Calculated properties

We ran r2SCAN+rVV10 on CsPuCl₅ in C2/c and found that its DOS effective mass md* of the conduction band is 15 m_0, its 300 K effective density of conduction-band states NC is 1.4e+21 cm^-3, its energy difference from the first conduction band to the next with the same spin is 0.00 eV, its E_CBM(opposite spin) − E_CBM is 1.00 eV, its hole eff. mass is 3.6 m_0 and its valence-band density-of-states effective mass is 2.7 m_0. When CuScOS in R3̄m is calculated with r²SCAN, the DOS effective mass md* of the conduction band is 4.2 m_0, the 300 K effective density of conduction-band states NC is 2.2e+20 cm^-3, the energy of the next conduction band above the lowest one is 0.74 eV, the hole eff. mass is 1.3 m_0, the valence-band density-of-states effective mass is 2.7 m_0 and the valence band effective density of states Nv at 300 K is 1.1e+20 cm^-3. We ran r²SCAN on YTaO4 in P21/c and found that its DOS effective mass md* of the conduction band is 1.3 m_0, its 300 K effective density of conduction-band states NC is 3.6e+19 cm^-3, its energy of the next conduction band above the lowest one is 0.78 eV, its hole eff. mass is 2.9 m_0, its valence-band density-of-states effective mass is 3.4 m_0 and its valence band effective density of states Nv at 300 K is 1.6e+20 cm^-3. We ran r2SCAN+rVV10 on CuInGa₄Te₈ in P4̄2m and found that its DOS effective mass md* of the conduction band is 0.46 m_0, its 300 K effective density of conduction-band states NC is 7.8e+18 cm^-3, its energy of the next conduction band above the lowest one is 0.00 eV, its hole eff. mass is 0.58 m_0, its valence-band density-of-states effective mass is 2.2 m_0 and its valence band effective density of states Nv at 300 K is 8.2e+19 cm^-3. When NaCu₂AmF₈ in I422 is calculated with r²SCAN, the DOS effective mass md* of the conduction band is 4.1 m_0, the 300 K effective density of conduction-band states NC is 2.1e+20 cm^-3, the energy difference from the first conduction band to the next with the same spin is 0.03 eV, the E_CBM(opposite spin) − E_CBM is 3.03 eV, the valence-band density-of-states effective mass is 27 m_0 and the valence band effective density of states Nv at 300 K is 3.5e+21 cm^-3. When Na₅Li₃Ti₅O₁₄ in P1 is calculated with r²SCAN, the DOS effective mass md* of the conduction band is 8.6 m_0, the 300 K effective density of conduction-band states NC is 6.3e+20 cm^-3, the energy of the next conduction band above the lowest one is 0.01 eV, the hole eff. mass is 4.0 m_0, the valence-band density-of-states effective mass is 6.4 m_0 and the valence band effective density of states Nv at 300 K is 4.1e+20 cm^-3. When K₂PtAs₂ in Cmcm is calculated with r2SCAN+rVV10, the DOS effective mass md* of the conduction band is 3.4 m_0, the 300 K effective density of conduction-band states NC is 1.6e+20 cm^-3, the energy of the next conduction band above the lowest one is 0.00 eV, the hole eff. mass is 0.48 m_0, the valence-band density-of-states effective mass is 3.2 m_0 and the valence band effective density of states Nv at 300 K is 1.5e+20 cm^-3. When Sr2CdBiAs in Cmc21 is calculated with r2SCAN+rVV10, the DOS effective mass md* of the conduction band is 0.091 m_0, the 300 K effective density of conduction-band states NC is 6.8e+17 cm^-3, the energy of the next conduction band above the lowest one is 0.49 eV, the hole eff. mass is 0.23 m_0, the valence-band density-of-states effective mass is 0.30 m_0 and the valence band effective density of states Nv at 300 K is 4e+18 cm^-3.